DFT results

crystal; space group; method; rigidity modulus [GPa]; E-modulus [GPa]
V4SiC3; P63/mmc; DFT-r2SCAN; 153; 382